DFT results

compound	space group	experiment	theory	formation energy from exact exchange plus RPA correlation (EXX+RPA) [eV/atom]	E_coh (RPA) [eV/atom]
KBrO3	R3m	formation enthalpy -360.2 kJ/mol (298 K)	the RPA on formation and cohesion (on PBEsol's orbitals)	-0.68	2.49